Computed values

ScCu2InO4 [#12] by DFT (LDA) (remark: doubtful: it includes the strain energy of another functional's geometry) -> heat of formation -1.96 eV per atom
SnSiO4 [P2] by DFT (r2SCAN) -> calculated min. direct gap 2.837 eV
GdCo2SiC [Cmcm] by PBE+U -> heat of formation -0.55 eV per atom
Zn2SeTe [#38] by DFT (LDA) -> density of states within about 0.2 eV of the Fermi energy 0.267 states/eV per atom, Fermi-surface average of vF 4.876 10⁵ m/s
BiSb [#186] by DFT-PBEsol -> relative energy E_rel (reference: R3m structure) 175.3 meV/atom
Cs2MnFeS4 [Imm2], -3% biaxial strain in the (001) plane by DFT-PBE (remark: not the ground state) -> lattice parameter a 6.987 Å, cell length b 11.79 Å, c lattice constant 5.488 Å, crystal density 3.710 g/cm3, mean distance to the closest neighbouring atom 2.493 Å, minimum distance from Fe to its nearest neighbors 2.210 Å
WP [#187] by AM05 -> density of states within about 0.2 eV of the Fermi energy 0.398 states/eV per atom, Fermi-surface average of vF 6.613 10⁵ m/s
IrRhCu6 [#187] by PET-OMat-S (machine-learned potential) -> single-crystal elastic constant C44 43.58 GPa
MgLa2Ni2 [#127], +1% (001) biaxial strain by DFT-PBEsol -> mean in-plane normal stress in the tension-positive convention 0.677 GPa
TaNbO5 [#107] by DFT-PBE -> cell volume per atom 19.1 Å³ per atom
rhombohedral GeTe, -0.8% (0001) biaxial strain by MACE-MPA-0 (machine-learned potential) -> E(ε) − E(0) 0.764 meV/atom, mean in-plane normal stress in the tension-positive convention -0.526 GPa
C [Fd-3m] by DFT-PBEsol -> compression modulus 451 GPa; vs measured: bulk modulus = 443 GPa (diamond, 298 K)